DFT results

At the r²SCAN+SOC level, a S_C center (site 1 of 3) in Hf3Zr2C3N2 (space group Cm, monoclinic) (1 in 9) shows a DOS near E_F (about ±0.4 eV) of 0.197 states/eV per atom.
At the HSEsol+SOC level, LaAuGa2 (space group Cmcm, orthorhombic) shows a DOS near E_F (about ±0.4 eV) of 0.257 states/eV per atom.
At the HSE06 hybrid DFT level, a Sr_Ba center in Ba2TiRuO6 (space group I4/mmm, tetragonal) (1 in 6) shows a DOS near E_F (about ±0.4 eV) of 0.034 states/eV per atom, a spin polarization near E_F of -96.79 %, a net spin magnetic moment per cell of 6 μB and a maximum atom-resolved spin moment of 1.306 μB.
According to GGA-PBEsol, a Cr_Ga^{0} center in CrGa4 (space group Im-3m, cubic) (25-atom cell) has a DOS near E_F (about ±0.4 eV) of 0.320 states/eV per atom, a spin polarization near E_F of 21.95 %, a net spin magnetic moment per cell of 2.944 μB and a maximum atom-resolved spin moment of 2.859 μB.
According to optB88-vdW, a V_Ru^{0} center (site 1 of 2) in Ti4Ru2NiAl9 (space group P4mm, tetragonal) (32-atom cell) has a DOS near E_F (about ±0.4 eV) of 0.694 states/eV per atom.
At the GGA-PBEsol level, alpha-Sr2CrO4 shows a DOS near E_F (about ±0.4 eV) of 0.341 states/eV per atom, a spin polarization near E_F of 89.64 % and a maximum atom-resolved spin moment of 1.584 μB.
At the r²SCAN+SOC level, LuAuAl (space group P31m, trigonal) shows a DOS near E_F (about ±0.4 eV) of 0.449 states/eV per atom.
According to r²SCAN+SOC, a C_N center (next to 3 Al and 1 Mo) in MoAlN2 (space group P3m1, trigonal) (5.56% C) (remark: doubtful: the cells may differ in a second way, such as a distortion that only some of them made, so their differences needn't come from the stated change) has a DOS near E_F (about ±0.4 eV) of 0.295 states/eV per atom.